Calculated properties

Formula; System; Theory; Remark; Relative Gibbs energy of the post-reaction complex (25 °C, separated reactants as zero) [kJ mol⁻¹]
Si–Si scission by aqueous N(CH3)4⁺/OH⁻ in SiH2(OH)-SiH3 (Si cluster model); 3 extra explicit H2O, [preassociated etchant] = 1 M, associative mechanism; ωB97M-V/SMD//B3LYP-D4; this method missed its lab check; -118.2
cleavage of the Si–O bond by HF in water for the SiF3-OSiH3 cluster model of SiO2; 4 extra explicit H2O, [etchant] = 1 M, associative pathway; LC-ωPBE-D3(BJ)/SMD//B3LYP-D4; this method missed its lab check; -2.3
aqueous Zr(OH)F2-OZr(OH)3 + F⁻ reaction (Zr–O cleavage, ZrO2 cluster model); microsolvated by 3 extra waters, 1 mol/L etchant, metal binds the entering ligand first; LC-ωPBE-D3(BJ)/SMD//B3LYP-D4; "this method missed its lab check; includes the metal's uptake of water; the metal may hold too few waters; forms with a further bridge, which can be much lower, were left out"; -81.4
aqueous H2O attack on the Si-O bond of the SiF3-OSi(CH3)3 cluster (silylated oxide or low-k film model); associative pathway in pure water, 3 extra explicit H2O; ωB97M-V/SMD//B3LYP-D4; this method missed its lab check; 28.3
the aqueous cleavage of the Ge-O bond of GeF3-OSi(OH)3 (a cluster model of a silicate of Ge) by HF2⁻; 3 further explicit waters, etchant at 1 mol/L, associative path; LC-ωPBE-D3(BJ)/SMD//B3LYP-D4; this method missed its lab check; -86.3
neutral aqueous hydrolysis of SiF3–OSiF3 (a cluster mimicking SiO2) at the Si–O bond; associative pathway in pure water, 3 extra explicit H2O; ωB97M-V/C-PCM//B3LYP-D4; this method missed its lab check; 2.2
aqueous Si-N scission of Si(NH2)2(OH)-N(SiH3)2 (SiN cluster model) by 2 HF; 3 extra explicit H2O, [preassociated etchant] = 1 M, associative mechanism; ωB97M-V/C-PCM//B3LYP-D4; this method missed its lab check; -124.3
aqueous cleavage of the In-O bond of In(OH)2(H2O)-OGa(OH)2(H2O) (a cluster model of an oxide of In, Ga, Zn or Sn, such as IGZO or ITO) by H2O2 (keeping its O-O bond); microsolvated by 3 extra waters, 1 mol/L etchant, metal binds the entering ligand first; r2SCAN-D4/SMD//B3LYP-D4; "this method missed its lab check; includes the metal's uptake of water; the metal may hold too few waters; forms with a further bridge, which can be much lower, were left out"; -41.3
aqueous cleavage of the Si-Si bond of Si(OH)3-SiH2PH2 (a cluster model of phosphorus-doped silicon) by HF; 3 extra explicit H2O, [etchant] = 1 M, associative pathway; DLPNO-CCSD(T)/CBS//B3LYP-D4 plus ωB97M-V/SMD solvation; this method missed its lab check; -110.7
Ge-Ge bond-breaking step in germanium etching by aqueous F⁻ (cluster model Ge(GeH3)(OH)2-GeH3); 4 extra explicit H2O, [etchant] = 1 M, associative pathway; r2SCAN-D4/SMD//B3LYP-D4; this method missed its lab check; 32.0
splitting of Ge(OH)F2-OSiH3 (model cluster for the oxide of SiGe) at its Ge–O bond with HF2⁻ as the etchant in aqueous medium; 3 extra explicit H2O, [etchant] = 1 M, associative pathway; PBE0-D3(BJ)/SMD//B3LYP-D4; this method missed its lab check; -39.1
H3PO4-assisted aqueous hydrolysis of the B-N bond in the boron nitride cluster model B(NH2)(OH)-NHB(NH2)2; 3 extra explicit H2O, [etchant] = 1 M, associative pathway; r2SCAN-D4/SMD//B3LYP-D4; this method missed its lab check; -65.0
P–O bond cleavage by H2O in the PSG cluster model PO(OH)2-OSi(OH)3 in aqueous solution; associative pathway in pure water, 3 extra explicit H2O; r2SCAN-D4/SMD//B3LYP-D4; this method missed its lab check; -23.9
cleavage of the Si–O bond by H3PO4 in water for the Si(OH)2F-OSiH3 cluster model of SiO2; no explicit water beyond the model, etchant concentration 1 mol·L⁻¹, associative mechanism; ωB97M-V/SMD//B3LYP-D4; this method missed its lab check; 33.0
the aqueous oxidation of the Si-H bond of Si(CH3)3-H (a cluster model of hydrogen-rich SiC or SiCO) by HO2⁻; 3 further explicit waters, etchant at 1 mol/L, multistep oxidation; r2SCAN-D4/SMD//B3LYP-D4; this method missed its lab check; -425.6
Si-O bond-breaking step in wet etching of low-k OSG (modeled by the Si(CH3)(OH)2-OH cluster) by HF plus H3O⁺ in water; 3 extra explicit H2O, [preassociated etchant] = 1 M, associative mechanism; ωB97M-V/C-PCM//B3LYP-D4; this method missed its lab check; -17.3
acid-hydrolytic rupture of the Si–N linkage of SiF3-N(SiH3)2 (a molecular model of silicon nitride) by H3O⁺ in aqueous media; cluster-continuum, 1 added explicit waters, etchant at 1 M, addition–elimination via an adduct; r2SCAN-D4/SMD//B3LYP-D4; "this method missed its lab check; with so few waters the separated reactants lie too high, so the etchant seems too reactive"; -6.8
aqueous F⁻-induced Si–Si bond cleavage of SiH2–SiH2 within the SiH2(SiH2)5 ring, a cluster model for a-Si; 3 extra explicit H2O, [etchant] = 1 M, associative pathway; ωB97M-V/SMD//B3LYP-D4; this method missed its lab check; -29.4
In–N bond cleavage in In(OH)2(H2O)-NH2 (a cluster model of InN) by OH⁻ in aqueous solution; with 3 extra water molecules treated explicitly, 1 mol L⁻¹ etchant, via hydrolysis; ωB97M-V/SMD//B3LYP-D4; "this method missed its lab check; includes the metal's uptake of water; the metal may hold too few waters"; -1.3
Si(OH)3-NHSi(OH)3 + N(CH3)4⁺/OH⁻ reaction in water (Si–N cleavage, silicon nitride cluster model); 3 extra explicit H2O, [preassociated etchant] = 1 M, associative mechanism; PBE0-D3(BJ)/SMD//B3LYP-D4; this method missed its lab check; -71.3
cleavage of the Al–P bond by HBr in water for the AlCl2(H2O)-PH2 cluster model of AlP; with 3 extra waters treated explicitly, 1 mol L⁻¹ preassembled etchant, metal first coordinates the incoming group; r2SCAN-D4/SMD//B3LYP-D4; "this method missed its lab check; includes the metal's uptake of water; the metal may hold too few waters"; -71.9
Si–N bond cleavage by aqueous HF2⁻ in the silicon nitride cluster model Si(OH)3-NH2; no explicit water beyond the model, etchant concentration 1 mol·L⁻¹, associative mechanism; r2SCAN-D4/SMD//B3LYP-D4; "this method missed its lab check; with so few waters the separated reactants lie too high, so the etchant seems too reactive"; -48.7
H3PO4-aided aqueous reaction of water with the SiGe model cluster Si(OH)3-GeH3 that breaks the Si–Ge bond; 3 extra explicit H2O, [etchant] = 1 M, associative pathway; ωB97M-V/SMD//B3LYP-D4; this method missed its lab check; -70.1
the aqueous cleavage of the Si-Ge bond of Si(GeH3)(OH)2-GeH3 (a cluster model of SiGe) by F⁻; 4 further explicit waters, etchant at 1 mol/L, associative path; LC-ωPBE-D3(BJ)/SMD//B3LYP-D4; this method missed its lab check; -59.7